Computed values

We ran r²SCAN on a neutral carbon vacancy defect (VC) (next to 3 Nb and 3 Ta) in tantalum niobium titanium carbide (Ta3Nb2TiC6) (P-1) (24-atom cell) and found that its mean outward shift of the defect site's first shell of neighbours is 0.042 Å and its largest shift of a host atom is 0.049 Å.